Q: What does r²SCAN+rVV10 give for a free-standing (001) slab of nonpolar orthorhombic (Pbcn) HfO₂ with 4 cation layers (Miller indices referred to a 4.9 × 5.7 × 5.2 Å cell, clean surface) (remark: not checked against measurements)?
A: The mean bond length in cation plane 1 from each surface, averaged over both sides is 2.018 Å and the mean bond length in cation plane 2 from each surface, averaged over both sides is 2.077 Å.

Q: What does r²SCAN+rVV10 give for a slab model of the monoclinic ZrO₂ (110) surface (P21/c, free-standing, 8 cation layers) (O adatoms bound as peroxide, 3 per 39 Å² on each surface) (remark: not checked against measurements)?
A: The mean bond length in cation plane 1 from each surface, averaged over both sides is 2.110 Å, the mean bond length in cation plane 2 from each surface, averaged over both sides is 2.171 Å, the mean bond length in cation plane 3 from each surface, averaged over both sides is 2.142 Å and the mean bond length in cation plane 4 from each surface, averaged over both sides is 2.142 Å.

Q: What does r²SCAN+rVV10 give for a free-standing (101) slab of tetragonal (P42/nmc) Hf₀.₅Zr₀.₅O₂ with 5 cation layers (indexed on a 3.6 × 3.6 × 5.2 Å cell, Hf and Zr in alternate planes, in-plane lattice relaxed, with areas as cut, bare) (remark: not checked against measurements)?
A: The ⟨d_bond⟩ in cation layer 1 from the higher-E_vac face is 2.159 Å, the ⟨d_bond⟩ in cation layer 2 from the higher-E_vac face is 2.147 Å, the ⟨d_bond⟩ in cation layer 3 from the higher-E_vac face is 2.144 Å, the ⟨d_bond⟩ in cation layer 4 from the higher-E_vac face is 2.150 Å and the ⟨d_bond⟩ in cation layer 5 from the higher-E_vac face is 2.160 Å.